With DFT (PBE), we obtain for HfTiNbN3 (I4mm) a D(E) averaged from about 0.4 eV below to about 0.4 eV above E_F of 0.405 states/eV per atom.

Calculations on Ti2Se3Te (P-3m1, #164) with rSCAN yield a D(E) averaged from about 0.4 eV below to about 0.4 eV above E_F of 0.347 states/eV per atom.